Calculated properties

We ran r2SCAN+rVV10 on GaMg2Te2I3 (P3m1) and found that its net spin moment is 0.00 μB/atom.